First-principles data

HSE06 hybrid DFT gives Al on Ga's site next to interstitial O in InGaZnO4 (space group P2/m) (Ga and Zn ordered in rows, charge +1, spin 1/2, about Cs symmetry, nucleus: In with 6 O at 2.13 to 2.36 Å, 2.36 Å from the atom with the most spin) (remark: the isotropic part lacks core polarization) an isotropic ¹¹⁵In hyperfine coupling a of -12.8 MHz and an axial ¹¹⁵In hyperfine coupling b (A∥ = a + 2b) of -0.58 MHz.